First-principles data

r2SCAN-D4//ωB97X-D3(BJ) predicts that the reactant complex of the gas-phase reaction MoOCl4 + Si(OH)3(Si(OH)3) → MoO(Si(OH)3)Cl3 + SiCl(OH)3 (singlet; second reactant: a molecular model of an oxygen vacancy, which is an Si-Si bond; surface modeled: silica) (remark: not checked against measurements) has a H_rel (298 K, separated reactants as zero) of -68.3 kJ mol⁻¹.
r2SCAN on HSE06 geometries gives Hg on Ga's site in zinc-blende GaP in F-43m (charge 0, spin 1/2, about Cs symmetry) (remark: probably depends on the cell's size; sensitive to the k-mesh) a total net spin on gallium atoms of 0.08 electrons, a total net spin on mercury atoms of 0.04 electrons and a total net spin on phosphorus atoms of 0.88 electrons.
r²SCAN predicts that an O atom (bonded to 4 In; 3.36 Å from the defect) at an O vacancy holding one H (charge +1; as H on metal; the missing O was bonded to 4 In; nearest metals In at 2.3 Å, In at 2.4 Å, In at 2.5 Å, In at 2.5 Å and In at 3.0 Å) in In₂O₃ in the amorphous phase (remark: not checked against measurements; a learned potential made the glass; without the cell's charged background, about 0.2 eV higher per unit of positive charge; with the core hole its sign may differ) has a ΔEB(O 1s, initial state) with respect to the pristine-film O average of 0.10 eV and an initial-state O 1s core-level shift (CLS) from the same atom's binding energy in the pristine structure of 0.17 eV.
RPBE//r2SCAN+rVV10 gives the reaction Ge-H* + Ti(OiPr)4 → Ge-Ti(OiPr)3* + iPrOH (ligand exchange on a hydrogen-ended surface) on germanium (100)-(2×1) surface, dimer dangling bonds each saturated by one H (1.28 nm² cell) (remark: not checked against measurements; the saddle may be that of another motion) an energetic span of the reaction path, desorption included (largest rise from any state to a later one) of 1.37 eV.
HSE06 gives a nearest-neighbor Sc_Hf–W_Hf pair in monoclinic hafnium oxide in P2₁/c (charge -1, spin 1, about C1 symmetry, nucleus: Sc with 7 O at 2.07 to 2.35 Å, part of the defect, 3.25 Å from the atom with the most spin) (remark: not checked against measurements) a scandium-45 quadrupole coupling constant (QCC) of -9.79 MHz and a η of 0.36.
HSE06-D3(BJ)//r2SCAN+rVV10 with a ωB97M-V cluster correction gives the reaction O-SiH(NMe2)(OH)* + H2O → O-SiH(OH)2* + HNMe2 (co-reactant's ligand exchange; following O-H* + SiH(NMe2)3 → O-SiH(NMe2)2* + HNMe2 and then O-SiH(NMe2)2* + H2O → O-SiH(NMe2)(OH)* + HNMe2; the grafted Si is bonded to one O of the surface) on α-cristobalite SiO2(101) with 4.9 single silanols per nm² (1.63 nm² cell) (remark: r2SCAN+rVV10 missed its lab check on barriers; a higher saddle may lie on the way; the by-product is still bonded) a backward activation energy from the adsorbed product complex of 0.27 eV.
r2SCAN+rVV10 gives the band of the Ge-N stretch of NH2 bonded to Ge (mixed with the wag of NH2 bonded to Ge; one mode per cell) at the reacting site after the step NH3(g) → NH2* + H* (at neighbouring atoms of two dimers in one row (bare Ge and bare Ge)) on clean Si(001)-2×1 (2.4 nm² cell) (remark: the product may have lower forms) a harmonic normal-mode frequency of 574 cm^-1.
r²SCAN gives Co_C in diamond (carbon) (net spin 2 μB at charge -1 and 3 μB at charge -2) (remark: this method missed its lab check) a double acceptor level (-/2-) above Ev of 4.15 eV and a double acceptor level (-/2-) below Ec of 0.21 eV.